Computed values

Cu4TiSe4 (space group P-43m) by r2SCAN meta-GGA => magnetic moment per atom 0.0 μB per atom
10^20.5 cm⁻³ Ta-doped MoS2 from growth at 1100 °C and anion share 0.9 by HSE06 defect energies with mass action (remark: an upper limit) => log10 of the compensating charge concentration in cm⁻³ 12
Na4ZnO3 (space group C2/m) by r2SCAN meta-GGA => V/N 14 A^3/atom
CsPdSb (space group P4/nmm), (001) surface by r²SCAN+rVV10 => surface formation energy 0.1 J m⁻²
YAgPb (space group P-62m) by r2SCAN meta-GGA => V/N 25 A^3/atom
CsNa2BO3 (space group Pmmn) by HSE06 hybrid DFT => calculated Eg 5.2 eV
LaYAl2O6 (space group Pmn21) by r2SCAN meta-GGA => hole self-trapping energy 0.52 eV, single-particle level of the hole polaron measured from the VBM 1.50 eV
C in Si(001) under +3% strain exposed to As at Δμ_As = −0.1 eV by VASP (PBE) => γ_surf 0.519 J m⁻², chemical potential at which the surface clears -0.829 eV, average surface stress 1.67 N/m, separation from the nearest phase boundary 0.66 eV, segregation energy E_seg 0.506 eV
Al2TeSe2 (space group I41md), P on Se's site by r²SCAN+rVV10, against HSE06's band edges => donor energy level below the bottom of the conduction band 2.88 eV, acceptor ionization energy 0.81 eV, trap depth of the deepest defect level, relative to the nearest band edge 0.81 eV
Ta4WC5 (space group I4/m) by r2SCAN meta-GGA => calculated Eg 0.0 eV
L21 YPd2In(111) slab by DFT (PBE) => WF 4.2 eV
SrLaCu2O6 (space group R32) by r2SCAN meta-GGA => V/N 11 A^3/atom
La3AsS3 (space group Cc) by r²SCAN+rVV10 => E_form -2.3 eV atom⁻¹
H in Rh with 10 ppm Ir at 175 °C and −1.5 GPa by our DFT code (LDA) (remark: positive pressure is hydrostatic tension) => migration barrier 0.568 eV, binding energy Eb of the trap site -0.00814 eV, common logarithm of the apparent diffusivity in square meters per second -12.71, log10 of the apparent solubility constant in mol/(m³ Pa^(1/2)) -0.181
LaMgNi (space group P-62m) by r2SCAN meta-GGA => density ρ 5.53 g/cc, decomposition energy (negative if stable) 12 meV/atom, cohesion energy 3.65 eV atom⁻¹, Fermi-level density of states 0.77 per eV per atom
Ba2PdPt2 (space group Cmce) by r2SCAN meta-GGA => magnetic moment per atom 0.0 μB per atom
CsInO2 (space group P63/mmc) by r²SCAN+rVV10 => E_form -1.7 eV atom⁻¹
InP: InP with 1 P, 1 Si, 1 Zn and 1 H added, and 2 In removed, structure 5e5d19 by our DFT code (PBEsol) => energy referenced to the starting point -2.75 eV
CoAl3O6(10-14) slab (space group R-3), spin-paired calculation by r2SCAN meta-GGA => VBM depth below vacuum 5.7 eV
YRu2(111) slab (space group Fd-3m) by BEEF-vdW, on RPBE's structures => N adsorption energy (BEEF-vdW) -0.95 eV
GaHf11N12 (space group P-3m1) by r2SCAN meta-GGA => magnetic moment per atom 0.0 μB per atom
YAuSi(10-12) slab (space group P63mc) by RPBE => RPBE activation energy for NH3 dissociation from the gas phase 0.27 eV, activation barrier Ea for NH3(ads) dissociation calculated with the RPBE functional 1.08 eV, NH3 dissociation TS energy (RPBE) 0.27 eV, non-dissociative NH3 adsorption energy with the RPBE functional -0.81 eV, dissociative chemisorption energy of NH3 with fragments on neighbouring sites at the RPBE level -0.82 eV
La3Pd4Zn4(011) slab (space group Immm) by RPBE => nitrogen adsorption energy calculated with the RPBE functional -0.46 eV
Bi2Hg5Si4F36 (space group R-3) by HSE06+D3 => calculated Eg 4.3 eV